Simulation summary

compound  system  theory  remark  result
atomic N adsorbed on bare 4H-SiC(11-20)  surface coverage 0.93 /nm²  rev-vdW-DF2//r2SCAN+rVV10  the same calculation in r2SCAN+rVV10 missed its lab check; a bond of the surface opens  E_ads (negative for stable adsorption) -4.62 eV; energy of adsorption from half an isolated N2 molecule 0.54 eV
I adatom on Si-terminated tetragonal MoSi2(112) at an I precoverage of 5.6 nm⁻²  in-plane cell area 1.24 nm²  rev-vdW-DF2  this method missed its lab check on clean surfaces; the surface itself rearranges; the layer rearranges into a higher form than its reference, and a lower one may exist  adsorption energy (negative values indicate binding) -1.71 eV; ΔΔE_ads vs. clean surface (positive = weaker binding) 1.01 eV
NF3 on a Si(100)-(2×1) slab whose dimer atoms each carry one F  adsorbed without dissociation, 0.85/nm²  HSE06-D3//r2SCAN+rVV10  not checked against measurements; at best metastable, as a reacted form is lower in r2SCAN+rVV10  E_ads (negative for stable adsorption) -0.11 eV
SiH3CH3 adsorbed on Cl-precovered (9.9 nm⁻²) Si-terminated CoSi2(111)  in-plane cell area 1.12 nm²  rev-vdW-DF2  this method missed its lab check on clean surfaces; the surface itself rearranges; the layer has a lower arrangement that the search missed; may include a further rebuilding of the surface  adsorption energy (negative values indicate binding) -0.23 eV; ΔΔE_ads vs. clean surface (positive = weaker binding) 0.05 eV
dicobalt hexacarbonyl tert-butylacetylene adsorbed on bare Cu2O(111)  adsorbed without dissociation, 0.81/nm²  rev-vdW-DF2//r2SCAN+rVV10  not checked against measurements; partly dissociated, with a bond stretched by over 18%; the surface is metastable, as it has a lower form; a bond of the surface opens  E_ads (negative for stable adsorption) -1.30 eV
Pt(CH3)2(CO)2 adsorbed on a PtSi(011) slab (axes b < a < c), Si-terminated and precovered with 2.5 H per nm²  in-plane cell area 1.58 nm²  r2SCAN+rVV10//rev-vdW-DF2  the same calculation in rev-vdW-DF2 missed its lab check on clean surfaces; it may split as it lands  adsorption energy (negative values indicate binding) -1.60 eV; ΔΔE_ads vs. clean surface (positive = weaker binding) 0.04 eV
CHF3 on Ta-ended bare θ-TaN(0001)  adsorbed without dissociation, 1.12/nm²  r2SCAN+rVV10  this method missed its lab check; the surface is metastable, as it has a lower form  E_ads (negative for stable adsorption) -0.25 eV
MeOH adsorbed on α-cristobalite SiO2(101) with 4.9 NH2 per nm²  adsorbed without dissociation, 0.61/nm²  r2SCAN+rVV10  not checked against measurements; the surface is metastable, as it has a lower form  E_ads (negative for stable adsorption) -0.61 eV
AsH3* on hexagonal La2O3(0001) hydroxylated to 10.0 OH per nm²  adsorbed without dissociation, 0.83/nm²  HSE06-D3//r2SCAN+rVV10  not checked against measurements; one of several forms of this termination; the surface is metastable, as it has a lower form; a bond of the surface opens  E_ads (negative for stable adsorption) -0.52 eV
Br2 on clean monoclinic ZrO2(-111)  adsorbed without dissociation, 0.75/nm²  ωB97M-V//r2SCAN+rVV10  not checked against measurements; at best metastable, as a reacted form is lower in r2SCAN+rVV10  E_ads (negative for stable adsorption) -0.64 eV
H2 on (111)-oriented rhodium with a preadsorbed MeCp density of 2.5 × 10¹⁴ cm⁻²  in-plane cell area 1.57 nm²  r2SCAN+rVV10//rev-vdW-DF2  the same calculation in rev-vdW-DF2 missed its lab check on clean surfaces; an adsorbed state may be short-lived; only a state on top of the layer, and a chemisorbed one may have been missed; it may split as it lands; the slab's lower magnetic state isn't used  adsorption energy (negative values indicate binding) -0.06 eV
Cu(P(CH3)3)(acac) adsorbed on Al-terminated θ-CuAl2(001) precovered with 5.5 C2H5 per nm²  1.83 nm² cell, acac: acetylacetonate  r2SCAN+rVV10//rev-vdW-DF2  the same calculation in rev-vdW-DF2 missed its lab check on clean surfaces; the surface itself rearranges; an adsorbed state may be short-lived; it may split as it lands  adsorption energy (negative values indicate binding) -0.81 eV
NH3(ads) on PhEt/Mo(321) (PhEt coverage 1.2 nm⁻²)  1.67 nm² cell, PhEt: ethylbenzene  rev-vdW-DF2  this method missed its lab check on clean surfaces  adsorption energy (negative values indicate binding) -1.00 eV
Al(N,N'-diisopropylacetamidinate)(C2H5)2 adsorbed on Al-terminated NiAl(100)  iPr-amd: N,N'-diisopropylacetamidinate  RPBE//rev-vdW-DF2  the same calculation in rev-vdW-DF2 missed its lab check; a bond is so stretched that an adsorbate may be little more than its pieces  adsorption energy (negative values indicate binding) 0.55 eV; ΔE_form (ref. Al(s), CH4(g), NH3(g), H2(g)) 11.11 eV
chd adsorbed on Al/Ru-terminated RuAl(110)  chd: 1,3-cyclohexadiene  rev-vdW-DF2  this method missed its lab check  adsorption energy (negative values indicate binding) -2.12 eV; E_f (vs. CH4(g), H2(g)) 4.43 eV
adsorbed Si2Cl6 on the silicon-terminated (10-12) surface of TaSi2 already bearing 6.5 CH3 per square nanometer  in-plane cell area 1.53 nm²  optB88-vdW//rev-vdW-DF2  the same calculation in rev-vdW-DF2 missed its lab check on clean surfaces; the surface itself rearranges  adsorption energy (negative values indicate binding) -0.68 eV; ΔΔE_ads vs. clean surface (positive = weaker binding) -0.01 eV